[HSE06 hybrid DFT] wurtzite AlN [P63mc], Li on Al's site next to Sc on Al's site, charge 0, spin 1, about Cs symmetry, nucleus: Li with 4 N at 1.91 to 2.16 Å, part of the defect, 2.15 Å from the atom with the most spin: ⁷Li A-tensor eigenvalue with the smallest absolute value = -1.36 MHz, A(⁷Li) principal value (middle in magnitude) = -4.41 MHz, ⁷Li principal hyperfine coupling constant of largest magnitude = -7.62 MHz